First-principles data

- clean (100) surface of TiN, In atom (in CH3In; bonded to C, and to 2 Ti of the surface) of the adsorbed product of the step InMe2* → InMe* + Me* (earlier: InMe3 dissociates at its bond to Me), adsorbed at a surface density of 0.86 × 10¹⁴ per cm²: r2SCAN+rVV10 (remark: the program warned about the relaxation's electronic state; the product may have lower forms) length of the In–C bond 2.25 Å, d_min(In_ads–Ti_surf) 2.81 Å, maximum In–Ti bond distance to the substrate 3.14 Å, height z (z = 0 at the top heavy atom of the adsorbate-free surface) 2.4 Å